crystal, symmetry, case, measured, functional, remark, E_f [eV/atom]
Na4CrO4, P-1, -, -, PBE+U, -, -1.9
monoclinic Pb2Sn6SSe5Te2, Pm, -, -, PET-OMat-S (machine-learned potential), -, -0.4
cubic niobium phosphide (NbP), Fm-3m, -, -, DFT-PBE, "doubtful: differences from other cells or methods may come from unequal k-meshes, smearings or other settings", -0.6
tetragonal rubidium copper scandium nitride (RbCuScN2), P-4m2, -, -, DFT-PBE, -, -0.4
ilmenite NaSbO3, -, -, -, MACE-MPA-0 (machine-learned potential), -, -1.8
monoclinic Al5GaPAs5, Cm, -, -, DFT-PBEsol, -, -0.4
CuTaO3, R-3c, -, -, DFT-PBE, -, -2.0
hexagonal europium iron cobalt carbide (EuFeCo3C), P6/mmm, -, -, PBE+U, -, 0.0
monoclinic ZrSiO4, P2, -, "ZrSiO4 (zircon, I41/amd): formation enthalpy = -2033.4 kJ/mol", BLYP, -, -3.1
monoclinic Sn4Pb2S3Se3, P2/m, -, -, MACE-MPA-0 (machine-learned potential), -, -0.5
monoclinic hafnium vanadium sulfide (HfVS4), C2/m, FM ordering, -, DFT-PBE, doubtful: it includes the strain energy of another functional's geometry, -1.2
hexagonal GaCr4SiC2, P-6m2, -, -, DFT-r2SCAN, doubtful: it includes the strain energy of another functional's geometry, 0.0
LaNi2GaSi, I4mm, -, -, DFT-PBE, -, -0.7
rhombohedral zinc indium scandium oxide (Zn2InSc3O8), R-3m, -, -, DFT (LDA), -, -3.0
AgIn3, Cmmm, -, -, SevenNet-l3i5 (machine-learned potential), doubtful: it relaxed to a cell whose proportions differ from the given one's by over 8%, 0.1
Na2TiWO6, P4/mmm, -, -, DFT-r2SCAN, -, -2.6
TaNbN2, Amm2, -, -, LAK, doubtful: it includes the strain energy of another functional's geometry, -1.1
orthorhombic Pb2SSe, Pmm2, -, -, WC, doubtful, -0.6
cubic intermetallic AuAg2In, Fm-3m, -, -, WC, -, -0.1
tetragonal Zn2Sn2Se3Te, P4/mmm, -, -, PET-OMAD-S (machine-learned potential), -, -0.3
polar orthorhombic HfO2, Pca21, -, "HfO2 (phase not stated): formation enthalpy = -1113.7 kJ/mol, or -3.8476 eV/atom", DFT (LDA), doubtful: it includes the strain energy of another functional's geometry, -4.0
rhombohedral indium gallium aluminum sulfide (InGa2AlS6), R3, -, -, RPBE, doubtful: it includes the strain energy of another functional's geometry, -0.5
trigonal Sc5InN5Sb, P3m1, -, -, r²SCAN+rVV10, doubtful: it includes the strain energy of another functional's geometry, -1.4
tetragonal potassium lead tin fluoride (K2PbSnF6), P4/mmm, -, -, PET-MAD-S 1.6 (machine-learned potential), -, -2.6